Within r2SCAN, B2RuScTi [Pmc2_1, #26] is found to have an intrinsic resistivity at 300 K of 19 μΩ cm.